Task: estimate the r2SCAN result for Be_C-Be_C in diamond (carbon) (defect charge of -2) (remark: such values missed their lab check; one k-point can split like atoms by about 0.3 eV).
Answer: initial-state C 1s BE shift vs. the perfect crystal (avg. of 6 atoms, 2.0 Å from defect center) -3.75 eV, initial-state C 1s BE shift vs. the perfect crystal (avg. of 3 atoms, 2.7 Å from defect center) -1.77 eV and initial-state C 1s BE shift vs. the perfect crystal (avg. of 6 atoms, 3.2 Å from defect center) -1.36 eV